* GaMg$_2$N$_4$Sb (space group Pmn2$_1$, #31): r2SCAN meta-GGA volume per atom 12.8 Å^3/atom
* CrO$_6$SrTi (space group P$\bar{1}$, #2): r2SCAN meta-GGA formation enthalpy -2.71 eV per atom
* FGT (space group P6$_3$/mmc, #194), (0001) surface: r2SCAN+rVV10 surface energy γ 0.22 J/m2
* Ge$_3$N$_5$Sc (space group P2$_1$/m, #11): r2SCAN meta-GGA volume per atom 12.7 Å^3/atom